Calculated properties

HSE06 hybrid DFT predicts that the carbon–silicon complex (CO–SiHf) in m-hafnium dioxide (on the O site with 4 Hf neighbours at a mean 2.20 Å, net spin 0 μB at charge +2 and 1 μB at charge +1, in a metastable form at charge +2) (remark: it has rearranged away from the named sites; one charge is never the lowest (negative U); the host also self-traps holes; such energies were too low in their lab check) has a vertical optical emission energy, defect to valence band, charge +1 before capture of 1.14 eV and an E$_{opt}$ (vertical), hole photoionization to the valence band from charge +2 of 3.65 eV. r2SCAN meta-GGA gives Si on Al's site next to a vacancy of Al in wurtzite AlN in P63mc (net spin 3 μB at charge +1 and 2 μB at charge 0) (remark: the spin is unsure; such energies were too low in their lab check) a classical (Franck-Condon) emission energy for radiative electron capture at charge +1 of 3.71 eV, a vertical electron photoionization energy of the defect in charge state 0 of 4.57 eV, a vertical optical emission energy, defect to valence band, charge 0 before capture of 0.34 eV and an E$_{opt}$ (vertical), hole photoionization to the valence band from charge +1 of 1.19 eV. DD-r²SCAN predicts that zirconium-site aluminum (AlZr) in hafnium zirconate (HfZrO$_4$) in Pc, monoclinic (net spin 2 μB at charge +1 and 1 μB at charge 0) (remark: the same atoms are lower as another defect; such values missed their lab check) has a classical (Franck-Condon) emission energy for radiative electron capture at charge +1 of 4.01 eV. r2SCAN meta-GGA gives Pt on Ti's site in rutile TiO2 in P42/mnm (net spin 1 μB at charge -1 and 0 μB at charge -2) (remark: the spin is unsure; depends on the cell's size; the host also self-traps holes; such energies were too low in their lab check) a vertical optical emission energy, defect to valence band, charge -2 before capture of 1.81 eV. r2SCAN meta-GGA predicts that boron-site iron (FeB) in cubic boron nitride (net spin 0 μB at charge +1 and 1 μB at charge 0, in a metastable form at charge 0) (remark: such energies were too low in their lab check) has a classical (Franck-Condon) emission energy for radiative electron capture at charge +1 of 2.69 eV, a vertical electron photoionization energy of the defect in charge state 0 of 3.75 eV, a vertical optical emission energy, defect to valence band, charge 0 before capture of 1.25 eV and an E$_{opt}$ (vertical), hole photoionization to the valence band from charge +1 of 2.30 eV. DD-r²SCAN gives N on C's site next to a vacancy of C in 4H-SiC in P63mc (on the hexagonal site of C and the quasi-cubic site of C, net spin 0 μB at charge +1 and 1 μB at charge 0, in a metastable form at charge +1) (remark: such values missed their lab check) a classical (Franck-Condon) emission energy for radiative electron capture at charge +1 of 1.15 eV, a vertical electron photoionization energy of the defect in charge state 0 of 2.31 eV, a vertical optical emission energy, defect to valence band, charge 0 before capture of 1.19 eV and an E$_{opt}$ (vertical), hole photoionization to the valence band from charge +1 of 2.35 eV. r2SCAN meta-GGA gives zirconium-site tin (SnZr) in monoclinic zirconium oxide in P2$_1$/c, monoclinic (net spin 1 μB at charge -1 and 0 μB at charge -2) (remark: one charge is never the lowest (negative U); the host also self-traps holes; such energies were too low in their lab check) a vertical optical emission energy, defect to valence band, charge -2 before capture of 2.44 eV. r2SCAN meta-GGA predicts that lanthanum-site vanadium in hexagonal lanthanum(III) oxide (net spin 3 μB at charge -1 and 4 μB at charge -2, in a metastable form at charge -1) (remark: it has rearranged away from the named sites; the host also self-traps holes; such energies were too low in their lab check) has a vertical optical emission energy, defect to valence band, charge -2 before capture of 2.82 eV. HISS predicts that hafnium-site manganese (MnHf) in zircon-type hafnium orthosilicate (net spin 4 μB at charge -1 and 5 μB at charge -2) (remark: such values missed their lab check) has a classical (Franck-Condon) emission energy for radiative electron capture at charge -1 of 3.34 eV, a vertical electron photoionization energy of the defect in charge state -2 of 6.24 eV, a vertical optical emission energy, defect to valence band, charge -2 before capture of 1.97 eV and an E$_{opt}$ (vertical), hole photoionization to the valence band from charge -1 of 4.87 eV. HISS gives the calcium–vacancy complex (CaGa–VGa) in wurtzite gallium(III) nitride (net spin 2 μB at charge +2 and 1 μB at charge +1) (remark: the same atoms are lower as another defect; such values missed their lab check) a classical (Franck-Condon) emission energy for radiative electron capture at charge +2 of 2.38 eV, a vertical electron photoionization energy of the defect in charge state +1 of 3.95 eV, a vertical optical emission energy, defect to valence band, charge +1 before capture of 0.11 eV and an E$_{opt}$ (vertical), hole photoionization to the valence band from charge +2 of 1.68 eV. r2SCAN meta-GGA predicts that B on Si's site next to Ge on Si's site in α-quartz SiO2 in P3221 (net spin 2 μB at charge +1 and 1 μB at charge 0, in a metastable form at charge 0) (remark: one charge would lose its carrier to a band; such energies were too low in their lab check) has a classical (Franck-Condon) emission energy for radiative electron capture at charge +1 of 6.14 eV and an E$_{opt}$ (vertical), hole photoionization to the valence band from charge +1 of 0.46 eV. DD-r²SCAN predicts that C on O's site next to interstitial H in α-Al2O3 in R-3c (net spin 1 μB at charge 0 and 0 μB at charge -1) (remark: such values missed their lab check) has a classical (Franck-Condon) emission energy for radiative electron capture at charge 0 of 3.60 eV, a vertical electron photoionization energy of the defect in charge state -1 of 6.95 eV, a vertical optical emission energy, defect to valence band, charge -1 before capture of 3.20 eV and an E$_{opt}$ (vertical), hole photoionization to the valence band from charge 0 of 6.54 eV. HSE06 hybrid DFT predicts that Ti on Ga's site in β-Ga2O3 in C2/m (on the Ga site with 6 O neighbours at a mean 2.00 Å, net spin 0 μB at charge +1 and 1 μB at charge 0) (remark: the host also self-traps holes; such energies were too low in their lab check) has a vertical optical emission energy, defect to valence band, charge 0 before capture of 2.45 eV. HSE06 hybrid DFT predicts that the carbon–vacancy complex (CSi–VN) in beta-trisilicon tetranitride (on the N site with 3 Si neighbours at a mean 1.74 Å, net spin 0 μB at charge -1 and 1 μB at charge -2, in a metastable form at charge -1) (remark: such energies were too low in their lab check) has a classical (Franck-Condon) emission energy for radiative electron capture at charge -1 of 1.07 eV, a vertical electron photoionization energy of the defect in charge state -2 of 2.79 eV, a vertical optical emission energy, defect to valence band, charge -2 before capture of 2.97 eV and an E$_{opt}$ (vertical), hole photoionization to the valence band from charge -1 of 4.70 eV.